Relaxed structures from a DFT study of CH2CH2OH adsorbed on Mo(110) precovered with 2.9 (CH3)3CN per nm²

They can include metastable forms and reference structures, such as a clean host or a free molecule. Learned potentials proposed many of the starting structures, and made any amorphous part.

A slab (C22H50Mo100N5O), relaxed in rev-vdW-DF2 with the first 50 atoms held:
178
Lattice="13.6343 0 0 -4.5448 12.8545 0 0 0 25" pbc="T T F"
Mo 0 0 6
Mo 2.727 0 6
Mo 5.454 0 6
Mo 8.181 0 6
Mo 10.907 0 6
Mo -0.909 2.571 6
Mo 1.818 2.571 6
Mo 4.545 2.571 6
Mo 7.272 2.571 6
Mo 9.998 2.571 6
Mo -1.818 5.142 6
Mo 0.909 5.142 6
Mo 3.636 5.142 6
Mo 6.363 5.142 6
Mo 9.089 5.142 6
Mo -2.727 7.713 6
Mo 0 7.713 6
Mo 2.727 7.713 6
Mo 5.454 7.713 6
Mo 8.181 7.713 6
Mo -3.636 10.284 6
Mo -0.909 10.284 6
Mo 1.818 10.284 6
Mo 4.545 10.284 6
Mo 7.272 10.284 6
Mo 0.909 1.286 8.226
Mo 3.636 1.286 8.226
Mo 6.363 1.286 8.226
Mo 9.089 1.286 8.226
Mo 11.816 1.286 8.226
Mo 0 3.856 8.226
Mo 2.727 3.856 8.226
Mo 5.454 3.856 8.226
Mo 8.181 3.856 8.226
Mo 10.907 3.856 8.226
Mo -0.909 6.427 8.226
Mo 1.818 6.427 8.226
Mo 4.545 6.427 8.226
Mo 7.272 6.427 8.226
Mo 9.999 6.427 8.226
Mo -1.818 8.998 8.226
Mo 0.909 8.998 8.226
Mo 3.636 8.998 8.226
Mo 6.363 8.998 8.226
Mo 9.089 8.998 8.226
Mo -2.727 11.569 8.226
Mo 0 11.569 8.226
Mo 2.727 11.569 8.226
Mo 5.454 11.569 8.226
Mo 8.181 11.569 8.226
Mo 0.009 0.022 10.449
Mo 8.194 0.026 10.432
Mo 10.914 0.007 10.448
Mo 4.543 2.566 10.39
Mo -0.012 7.721 10.396
Mo 5.45 7.701 10.447
Mo 8.176 7.733 10.438
Mo 9.985 10.282 10.441
Mo 5.46 0.008 10.478
Mo -0.91 2.588 10.45
Mo 1.83 2.568 10.463
Mo 7.271 2.572 10.468
Mo 9.984 2.556 10.458
Mo 0.897 5.149 10.461
Mo 3.637 5.132 10.461
Mo 6.366 5.145 10.461
Mo 9.088 5.143 10.483
Mo 11.812 5.127 10.468
Mo -2.719 7.708 10.452
Mo 2.718 7.712 10.463
Mo -0.92 10.278 10.473
Mo 1.823 10.295 10.471
Mo 4.533 10.264 10.454
Mo 7.266 10.283 10.484
Mo -1.825 12.849 10.476
Mo 6.344 1.248 12.563
Mo 11.798 1.218 12.6
Mo 0.842 1.292 12.638
Mo 3.625 1.326 12.646
Mo 0.026 3.842 12.641
Mo 5.422 3.816 12.61
Mo 2.738 3.863 12.577
Mo 8.22 3.873 12.64
Mo 1.807 6.426 12.566
Mo 7.245 6.416 12.648
Mo -0.886 6.462 12.629
Mo 4.496 6.493 12.6
Mo 9.933 6.485 12.582
Mo -1.806 9.017 12.588
Mo 0.889 8.961 12.635
Mo 3.675 8.982 12.642
Mo 9.129 8.959 12.627
Mo -0.008 11.567 12.604
Mo 5.365 11.654 12.579
Mo 9.085 1.296 12.719
Mo 10.904 3.915 12.659
Mo 6.381 9.027 12.681
Mo 2.704 11.548 12.662
Mo 8.215 11.492 12.663
Mo -2.719 11.586 12.663
N 2.269 0.384 13.943
N 6.741 4.793 13.92
N -1.302 4.859 13.938
N 2.263 9.899 13.939
N 7.803 9.897 13.994
C 10.427 0.338 14.386
H 11.541 0.588 14.53
H 5.884 12.068 14.559
H 9.285 2.746 14.796
H 5.268 6.669 15.028
O 8.761 1.953 15.103
H 5.341 2.999 15.308
H 4.294 5.193 15.308
C 2.29 0.432 15.44
C 6.447 4.853 15.39
C -1.302 5.023 15.423
H 10.413 6.039 15.376
H -1.82 7.147 15.434
H 9.107 8.004 15.386
C 2.208 9.883 15.43
H 1.251 2.338 15.547
H 0.497 6.243 15.451
H 6.625 7.991 15.533
H 0.107 9.284 15.527
H 10.037 9.5 15.54
C 7.856 9.774 15.489
H 0.395 11.045 15.495
H 4.474 0.518 15.554
H 0.163 0.93 15.557
C 9.695 0.952 15.573
H 3.652 2.1 15.6
H 0.814 4.504 15.639
C 5.205 5.732 15.618
H 2.128 7.71 15.574
H 3.773 8.377 15.61
H 4.098 10.93 15.623
H -3.317 11.42 15.589
H 8.401 11.894 15.601
H 2.664 11.996 15.626
H 12.371 2.865 15.715
H 7.958 6.389 15.74
H 5.71 9.508 15.691
H -1.562 11.239 15.693
H 10.75 3.61 15.845
C 11.417 6.19 15.812
C 3.592 1.055 15.939
C 1.128 1.311 15.925
H 6.994 2.8 15.93
C 6.119 3.459 15.934
C 0.123 5.316 15.915
C 9.121 8.992 15.871
C 0.767 10.088 15.895
H 8.526 4.728 15.993
C 2.74 8.543 15.951
C 6.638 8.992 15.979
C 3.062 11.029 15.979
C -2.406 11.872 15.992
H 9.076 0.21 16.089
C 11.818 3.74 16.084
C 7.669 5.405 16.129
C 7.837 11.149 16.178
H 10.38 1.408 16.307
H 6.808 11.515 16.298
H 5.094 6.016 16.677
H 11.309 6.26 16.907
H 3.627 1.047 17.041
H 1.098 1.342 17.026
H 5.731 3.537 16.963
H 0.135 5.437 17.01
H 9.173 8.844 16.963
H 0.707 10.127 16.995
H 2.727 8.524 17.053
H 6.656 8.886 17.078
H 3.06 11.028 17.082
H -2.474 11.879 17.093
H 11.918 3.796 17.18
H 7.464 5.496 17.208
H 8.284 11.083 17.183

A slab (C22H50Mo100N5O), relaxed in rev-vdW-DF2 with the first 50 atoms held:
178
Lattice="13.6343 0 0 -4.5448 12.8545 0 0 0 25" pbc="T T F"
Mo 0 0 6
Mo 2.727 0 6
Mo 5.454 0 6
Mo 8.181 0 6
Mo 10.907 0 6
Mo -0.909 2.571 6
Mo 1.818 2.571 6
Mo 4.545 2.571 6
Mo 7.272 2.571 6
Mo 9.998 2.571 6
Mo -1.818 5.142 6
Mo 0.909 5.142 6
Mo 3.636 5.142 6
Mo 6.363 5.142 6
Mo 9.089 5.142 6
Mo -2.727 7.713 6
Mo 0 7.713 6
Mo 2.727 7.713 6
Mo 5.454 7.713 6
Mo 8.181 7.713 6
Mo -3.636 10.284 6
Mo -0.909 10.284 6
Mo 1.818 10.284 6
Mo 4.545 10.284 6
Mo 7.272 10.284 6
Mo 0.909 1.286 8.226
Mo 3.636 1.286 8.226
Mo 6.363 1.286 8.226
Mo 9.089 1.286 8.226
Mo 11.816 1.286 8.226
Mo 0 3.856 8.226
Mo 2.727 3.856 8.226
Mo 5.454 3.856 8.226
Mo 8.181 3.856 8.226
Mo 10.907 3.856 8.226
Mo -0.909 6.427 8.226
Mo 1.818 6.427 8.226
Mo 4.545 6.427 8.226
Mo 7.272 6.427 8.226
Mo 9.999 6.427 8.226
Mo -1.818 8.998 8.226
Mo 0.909 8.998 8.226
Mo 3.636 8.998 8.226
Mo 6.363 8.998 8.226
Mo 9.089 8.998 8.226
Mo -2.727 11.569 8.226
Mo 0 11.569 8.226
Mo 2.727 11.569 8.226
Mo 5.454 11.569 8.226
Mo 8.181 11.569 8.226
Mo 2.732 0.011 10.439
Mo 7.274 2.572 10.388
Mo 12.715 2.587 10.396
Mo 3.606 5.13 10.433
Mo -2.724 7.728 10.437
Mo 2.734 7.723 10.434
Mo -0.93 10.279 10.441
Mo 4.526 10.271 10.426
Mo 0.002 0.004 10.48
Mo 8.176 0.007 10.475
Mo 1.808 2.566 10.459
Mo 4.563 2.566 10.458
Mo 9.995 2.578 10.474
Mo 0.918 5.146 10.472
Mo 6.354 5.145 10.481
Mo 9.071 5.165 10.483
Mo 11.809 5.151 10.478
Mo 0.016 7.71 10.461
Mo 5.455 7.71 10.464
Mo 8.165 7.699 10.458
Mo 1.813 10.283 10.464
Mo 7.273 10.289 10.473
Mo 9.994 10.284 10.476
Mo 0.91 12.844 10.465
Mo 6.369 12.846 10.466
Mo 0.897 1.266 12.58
Mo 3.554 1.302 12.587
Mo 11.847 1.339 12.64
Mo 9.014 1.385 12.609
Mo -0.014 3.849 12.648
Mo 2.74 3.819 12.627
Mo 5.447 3.807 12.558
Mo 8.137 3.838 12.641
Mo 10.995 3.811 12.616
Mo 4.521 6.416 12.597
Mo -1.014 6.483 12.596
Mo -1.783 8.97 12.621
Mo 0.935 8.969 12.587
Mo 6.398 9.004 12.572
Mo 9.084 9.025 12.636
Mo 3.607 9.05 12.614
Mo 0.006 11.581 12.616
Mo 5.443 11.651 12.607
Mo 6.37 1.286 12.659
Mo 1.813 6.406 12.667
Mo 7.215 6.415 12.749
Mo 9.959 6.408 12.662
Mo -2.722 11.565 12.668
Mo 2.782 11.558 12.67
Mo 8.142 11.618 12.691
N 1.386 4.759 13.941
N -3.117 9.928 13.938
N 1.38 12.53 13.943
N 8.655 5.415 13.989
N 6.752 12.626 13.962
O 5.009 8.966 14.455
C 5.534 6.6 14.627
H 6.656 6.504 14.724
H 4.928 9.825 14.929
H 9.19 0.966 14.977
H 10.612 3.935 14.968
H 3.616 0.344 15.111
H 8.121 3.048 15.22
H 5.171 5.701 15.153
H 10.559 2.09 15.275
H 0.196 10.583 15.339
C 11.087 0.004 15.422
C 1.343 4.744 15.433
C 8.826 5.097 15.448
C 5.148 7.825 15.407
H 8.522 8.876 15.383
C -3.18 9.901 15.427
H 8.443 10.636 15.448
C 1.151 12.558 15.419
H 4.762 1.656 15.499
H -0.72 4.07 15.527
H 10.936 5.593 15.527
H -0.52 5.846 15.525
H -2.66 7.784 15.499
C 10.095 1.152 15.594
H 12.813 1.306 15.592
H 1.336 2.563 15.564
H 2.96 3.291 15.599
H 1.806 6.868 15.602
H -3.125 12.079 15.553
C 4.495 0.611 15.727
H 6.851 4.192 15.707
C 10.287 4.721 15.681
H 3.223 5.782 15.684
H -1.277 8.872 15.7
H 4.938 11.44 15.69
H 7.11 1.309 15.785
C 7.912 3.932 15.845
C 8.989 9.765 15.835
H 1.901 10.556 15.789
H -1.56 11.286 15.804
C 1.92 3.416 15.945
C -0.1 4.899 15.906
H 4.175 7.712 15.904
H 6.575 10.723 15.925
C 0.962 11.118 15.922
C 2.177 5.902 15.989
C -2.34 8.731 15.956
C -2.63 11.205 16.007
H 3.246 12.523 15.96
C 6.907 0.29 16.141
C 12.392 0.43 16.111
H 9.094 7.166 16.056
H 5.908 8.159 16.138
C 5.953 11.61 16.097
H 8.6 12.491 16.101
C 8.533 6.285 16.374
H 7.465 6.534 16.417
H 9.756 1.254 16.639
H 10.451 4.324 16.697
H 4.199 0.55 16.788
H 8.073 3.658 16.901
H 8.87 9.723 16.932
H 1.912 3.392 17.047
H -0.156 4.91 17.007
H 0.682 11.103 16.988
H 2.126 5.921 17.09
H -2.429 8.652 17.053
H -2.779 11.24 17.099
H 6.722 0.328 17.227
H 12.194 0.704 17.16
H 5.853 11.761 17.184
H 8.85 6.03 17.398

A slab (C22H50Mo100N5O), relaxed in rev-vdW-DF2 with the first 50 atoms held:
178
Lattice="13.6343 0 0 -4.5448 12.8545 0 0 0 25" pbc="T T F"
Mo 0 0 6
Mo 2.727 0 6
Mo 5.454 0 6
Mo 8.181 0 6
Mo 10.907 0 6
Mo -0.909 2.571 6
Mo 1.818 2.571 6
Mo 4.545 2.571 6
Mo 7.272 2.571 6
Mo 9.998 2.571 6
Mo -1.818 5.142 6
Mo 0.909 5.142 6
Mo 3.636 5.142 6
Mo 6.363 5.142 6
Mo 9.089 5.142 6
Mo -2.727 7.713 6
Mo 0 7.713 6
Mo 2.727 7.713 6
Mo 5.454 7.713 6
Mo 8.181 7.713 6
Mo -3.636 10.284 6
Mo -0.909 10.284 6
Mo 1.818 10.284 6
Mo 4.545 10.284 6
Mo 7.272 10.284 6
Mo 0.909 1.286 8.226
Mo 3.636 1.286 8.226
Mo 6.363 1.286 8.226
Mo 9.089 1.286 8.226
Mo 11.816 1.286 8.226
Mo 0 3.856 8.226
Mo 2.727 3.856 8.226
Mo 5.454 3.856 8.226
Mo 8.181 3.856 8.226
Mo 10.907 3.856 8.226
Mo -0.909 6.427 8.226
Mo 1.818 6.427 8.226
Mo 4.545 6.427 8.226
Mo 7.272 6.427 8.226
Mo 9.999 6.427 8.226
Mo -1.818 8.998 8.226
Mo 0.909 8.998 8.226
Mo 3.636 8.998 8.226
Mo 6.363 8.998 8.226
Mo 9.089 8.998 8.226
Mo -2.727 11.569 8.226
Mo 0 11.569 8.226
Mo 2.727 11.569 8.226
Mo 5.454 11.569 8.226
Mo 8.181 11.569 8.226
Mo 1.835 2.561 10.394
Mo -1.8 5.133 10.406
Mo 6.35 5.131 10.441
Mo 5.476 7.721 10.436
Mo -3.632 10.296 10.436
Mo -0.907 10.256 10.436
Mo 1.825 10.288 10.433
Mo 7.274 10.264 10.438
Mo 3.645 12.829 10.418
Mo 13.62 0.002 10.464
Mo -0.902 2.575 10.479
Mo 4.531 2.571 10.457
Mo 7.286 2.568 10.46
Mo 10.005 2.567 10.48
Mo 0.912 5.137 10.488
Mo 9.087 5.137 10.479
Mo 3.632 5.157 10.467
Mo -2.726 7.707 10.476
Mo 0.008 7.71 10.481
Mo 2.734 7.715 10.478
Mo 8.175 7.717 10.477
Mo 4.533 10.291 10.453
Mo 0.924 12.84 10.457
Mo 6.365 12.848 10.478
Mo -1.804 12.853 10.471
Mo 6.42 1.298 12.495
Mo 0.976 1.298 12.624
Mo 2.727 3.772 12.63
Mo 5.519 3.849 12.592
Mo -0.006 3.862 12.584
Mo 8.157 3.909 12.645
Mo 4.565 6.416 12.632
Mo 10.088 6.365 12.556
Mo -1.865 9.013 12.629
Mo 0.902 8.973 12.637
Mo 3.618 8.987 12.569
Mo 6.332 9.029 12.61
Mo -2.696 11.494 12.579
Mo 0.033 11.59 12.606
Mo 5.454 11.601 12.578
Mo 8.205 11.562 12.64
Mo 3.611 1.261 12.659
Mo 9.15 1.313 12.659
Mo 11.877 1.266 12.687
Mo 10.929 3.855 12.682
Mo -0.893 6.412 12.683
Mo 1.872 6.364 12.702
Mo 7.27 6.444 12.682
Mo 9.075 9.005 12.671
Mo 2.767 11.541 12.665
N 13.317 0.289 13.943
N 3.294 5.309 13.941
N -0.506 8.099 13.944
N 7.691 8.057 13.95
N 9.478 2.928 13.971
C 0.028 12.829 14.56
H 4.05 0.971 14.718
H 6.444 1.076 14.796
O 2.245 11.855 14.895
H 5.514 4.314 15.019
C 5.939 0.154 15.187
H -3.123 11.563 15.154
H 3.145 12.028 15.249
H -0.583 12.15 15.177
H 4.247 3.067 15.305
C 13.534 0.25 15.424
H 2.069 0.359 15.431
H 0.628 2.286 15.449
H 7.69 4.266 15.414
C 3.528 5.124 15.41
H 1.517 7.262 15.388
C -0.453 8.112 15.435
C 7.698 8.161 15.443
H 9.23 9.713 15.354
H 6.555 10.017 15.393
C 9.45 2.992 15.464
H 10.159 5.039 15.538
H 4.946 6.732 15.463
H 11.461 3.844 15.584
C 4.611 4.057 15.616
H -0.684 5.95 15.602
H 5.556 8.574 15.601
H 1.52 9.032 15.561
H -2.127 9.509 15.553
H 9.078 0.872 15.742
H 10.787 1.309 15.658
H 7.331 2.559 15.733
H 1.966 3.661 15.697
H 6.762 6.203 15.68
H -2.21 6.851 15.653
H 9.843 8.084 15.683
H -0.521 10.261 15.693
H 6.93 12.4 15.676
C -3.264 12.507 15.72
H 12.543 2.159 15.844
C 8.043 3.368 15.938
C 10.442 4.057 15.943
H 8.527 6.211 15.86
H 3.325 7.253 15.921
C 1.007 8.105 15.873
C 9.021 8.779 15.898
C 6.513 9.034 15.881
C 9.817 1.632 16.046
C -0.117 1.677 15.982
H 1.411 5.326 15.95
C 4.043 6.433 16.011
C -1.162 6.869 15.981
C -1.119 9.383 15.971
H 8.167 11.177 15.965
C 2.253 4.64 16.104
C 7.61 6.774 16.076
C 7.927 12.234 16.103
H 5.909 0.255 16.291
H 4.93 4.006 16.671
H -3.157 12.27 16.792
H 8.042 3.57 17.022
H 10.459 4.119 17.044
H 1.101 7.995 16.967
H 9.014 8.991 16.981
H 6.524 9.182 16.974
H 0.125 1.675 17.057
H 9.866 1.666 17.147
H 4.306 6.304 17.073
H -1.135 6.852 17.083
H -1.195 9.342 17.07
H 2.424 4.533 17.188
H 7.5 6.851 17.171
H 7.892 12.436 17.186

A slab (C22H50Mo100N5O), relaxed in rev-vdW-DF2 with the first 50 atoms held:
178
Lattice="13.6343 0 0 -4.5448 12.8545 0 0 0 25" pbc="T T F"
Mo 0 0 6
Mo 2.727 0 6
Mo 5.454 0 6
Mo 8.181 0 6
Mo 10.907 0 6
Mo -0.909 2.571 6
Mo 1.818 2.571 6
Mo 4.545 2.571 6
Mo 7.272 2.571 6
Mo 9.998 2.571 6
Mo -1.818 5.142 6
Mo 0.909 5.142 6
Mo 3.636 5.142 6
Mo 6.363 5.142 6
Mo 9.089 5.142 6
Mo -2.727 7.713 6
Mo 0 7.713 6
Mo 2.727 7.713 6
Mo 5.454 7.713 6
Mo 8.181 7.713 6
Mo -3.636 10.284 6
Mo -0.909 10.284 6
Mo 1.818 10.284 6
Mo 4.545 10.284 6
Mo 7.272 10.284 6
Mo 0.909 1.286 8.226
Mo 3.636 1.286 8.226
Mo 6.363 1.286 8.226
Mo 9.089 1.286 8.226
Mo 11.816 1.286 8.226
Mo 0 3.856 8.226
Mo 2.727 3.856 8.226
Mo 5.454 3.856 8.226
Mo 8.181 3.856 8.226
Mo 10.907 3.856 8.226
Mo -0.909 6.427 8.226
Mo 1.818 6.427 8.226
Mo 4.545 6.427 8.226
Mo 7.272 6.427 8.226
Mo 9.999 6.427 8.226
Mo -1.818 8.998 8.226
Mo 0.909 8.998 8.226
Mo 3.636 8.998 8.226
Mo 6.363 8.998 8.226
Mo 9.089 8.998 8.226
Mo -2.727 11.569 8.226
Mo 0 11.569 8.226
Mo 2.727 11.569 8.226
Mo 5.454 11.569 8.226
Mo 8.181 11.569 8.226
Mo 0.006 0.028 10.447
Mo 8.187 0.019 10.441
Mo 4.537 2.579 10.379
Mo -0.012 7.728 10.399
Mo 5.454 7.702 10.442
Mo 8.177 7.733 10.438
Mo 9.971 10.287 10.438
Mo 5.457 0.003 10.485
Mo 10.908 0.007 10.452
Mo -0.908 2.583 10.454
Mo 1.828 2.575 10.455
Mo 7.268 2.571 10.467
Mo 9.981 2.557 10.459
Mo 3.636 5.138 10.459
Mo 6.367 5.148 10.457
Mo 9.088 5.144 10.481
Mo 11.813 5.128 10.47
Mo 0.896 5.154 10.461
Mo -2.718 7.712 10.455
Mo 2.718 7.712 10.46
Mo -0.918 10.284 10.481
Mo 1.821 10.292 10.483
Mo 4.533 10.267 10.457
Mo 7.265 10.287 10.484
Mo -1.817 12.841 10.469
Mo 11.789 1.228 12.618
Mo 0.81 1.317 12.615
Mo 3.626 1.347 12.604
Mo 6.347 1.253 12.551
Mo 0.02 3.838 12.642
Mo 5.414 3.828 12.602
Mo 2.736 3.852 12.589
Mo 8.21 3.881 12.637
Mo 1.8 6.419 12.554
Mo 7.252 6.428 12.643
Mo -0.887 6.454 12.636
Mo 4.5 6.495 12.597
Mo 9.932 6.488 12.586
Mo -1.803 9.01 12.577
Mo 0.881 8.982 12.643
Mo 3.687 8.971 12.632
Mo 9.121 8.964 12.618
Mo -2.753 11.599 12.649
Mo 5.37 11.652 12.573
Mo 9.077 1.294 12.713
Mo 10.901 3.915 12.658
Mo 6.389 9.048 12.686
Mo 2.671 11.533 12.684
Mo 8.24 11.519 12.685
Mo -0.057 11.608 12.693
N -1.294 4.843 13.943
N 6.72 4.807 13.912
N 2.301 9.835 13.949
N -1.451 12.677 13.944
N 7.815 9.925 13.998
C 10.379 0.346 14.397
H 11.484 0.61 14.563
H 5.842 12.075 14.568
H 9.207 2.753 14.815
H 5.448 6.813 15.049
O 8.677 1.951 15.083
H 1.053 1.053 15.202
H 4.328 5.426 15.223
H 2.451 2.165 15.341
C 2.979 0.039 15.422
H 5.058 3.227 15.418
C 6.431 4.894 15.381
C -1.264 4.964 15.432
H 10.098 9.489 15.399
C 2.295 9.707 15.438
H 4.796 1.226 15.484
H 10.483 6.04 15.465
H 0.604 6.087 15.457
H -1.717 7.101 15.479
H 2.542 7.539 15.466
H 9.096 8.031 15.458
H 4.072 8.449 15.455
C 7.94 9.867 15.493
H 8.588 11.97 15.476
C 9.603 0.945 15.566
H 0.819 4.327 15.611
C 5.268 5.87 15.598
H 0.38 8.682 15.576
H 0.27 10.45 15.558
C 2.031 1.214 15.705
H 12.374 2.801 15.697
H 8.037 6.326 15.708
H 6.667 8.129 15.726
H 4.042 10.948 15.7
H -3.163 11.486 15.706
H 2.511 11.859 15.711
H 6.748 2.763 15.786
H 10.759 3.566 15.8
C 9.194 9.055 15.848
H 5.802 9.686 15.81
H -1.564 10.747 15.842
C 5.983 3.536 15.931
C 0.18 5.175 15.908
C -2.129 6.154 15.865
C 3.047 8.438 15.854
C 0.857 9.608 15.941
H 0.502 12.378 15.895
H 8.968 0.192 16.046
C 4.356 0.367 16.007
H 8.502 4.636 15.993
C 2.996 10.926 16.042
C 11.822 3.681 16.065
C 7.688 5.367 16.116
C 6.726 9.161 16.091
C 8.008 11.278 16.108
C -2.147 11.644 16.079
H 7.001 11.697 16.233
H 10.258 1.393 16.331
H 5.128 6.118 16.662
H 1.833 1.304 16.786
H 9.331 9.002 16.941
H 5.761 3.621 17.008
H 0.212 5.274 17.006
H -2.192 6.218 16.964
H 3.101 8.368 16.954
H 0.818 9.617 17.043
H 4.272 0.609 17.079
H 2.982 10.889 17.143
H 8.478 11.242 17.103
H 11.9 3.724 17.164
H 7.489 5.49 17.192
H 6.794 9.136 17.192
H -2.191 11.76 17.174
